Simulation summary

NH adsorbed on bare CoSi2(111), ending in a Si-Co-Si trilayer, coverage 0.91 per nm², intact
functional: rev-vdW-DF2
remark: a bond of the surface opens
minimum N-Si distance between adsorbate N and surface Si: 1.97 Å